{"formula": "ZrHf2O6", "sg": "C222", "xc": "PBEsol", "atomic volume [Å3/atom]": 24.6}
{"formula": "MoSe2", "case": "sheet, on the lattice of NbSe2", "xc": "PBEsol", "theoretical energy gap [eV]": 0.97}
{"formula": "PbSrHf2O6", "sg": "P4/mmm", "case": "at 3 GPa", "xc": "PET-OMat-S (machine-learned potential)", "remark": "without LO-TO splitting", "highest Γ-point phonon frequency [cm⁻¹]": 781}
{"formula": "Sn3Si7", "sg": "R3m", "case": "-2% biaxial strain in the (0001) plane", "xc": "PET-OMAD-S (machine-learned potential)", "atomic volume [Å3/atom]": 23.3}
{"formula": "monoclinic Fe2PtPdNi8 intermetallic", "sg": "Pm, No. 6", "case": "ε_[001] = -4.5%, uniaxial", "xc": "LDA", "magnetic moment [μB per atom]": 0.93}
{"formula": "hexagonal tungsten molybdenum sulfide (WMoS4)", "sg": "P-6m2, No. 187", "xc": "rev-vdW-DF2", "theoretical min. direct gap [eV]": 1.522, "experiment": "Mo0.5W0.5S2 (alloy, P63/mmc): smallest direct gap = 1.86 eV (300 K, A exciton transition energy, exciton binding not added)"}
{"formula": "tetragonal In2PAs", "sg": "P-4m2, No. 115", "case": "(100) in-plane biaxial strain of -2%", "xc": "B3PW91", "theoretical energy gap [eV]": 1.28}
{"formula": "SiGe", "sg": "R-3m", "case": "+3% uniaxial strain along [11-20]", "xc": "Tersoff (force field)", "energy relative to the unstrained structure [meV/atom]": 8.427, "uniaxial stress σ (positive in tension) [GPa]": 4.246}
{"formula": "tetragonal potassium chromium fluoride (K3CrF7)", "sg": "P4/mbm, No. 127", "case": "FM spin arrangement", "xc": "vdW-DF2", "largest on-site spin moment [μ_B]": 1.815}
{"formula": "tetragonal calcium manganese fluoride (CaMnF4)", "sg": "I4/mcm, No. 140", "xc": "PBEsol+U", "largest on-site spin moment [μ_B]": 4.734}
{"formula": "rock-salt MgS", "xc": "PET-MAD-S 1.6 (machine-learned potential)", "modulus of rigidity (Hill average) [GPa]": 55.43, "E_VRH [GPa]": 135.7, "C11 [GPa]": 153.0, "C12 [GPa]": 46.22, "C44 [GPa]": 56.82, "Voigt-Reuss-Hill Poisson ratio ν_VRH": 0.224}
{"formula": "Ca2BiNbO6", "sg": "Pmm2", "xc": "r2SCAN+rVV10", "remark": "doubtful", "me* [m0]": 2.35}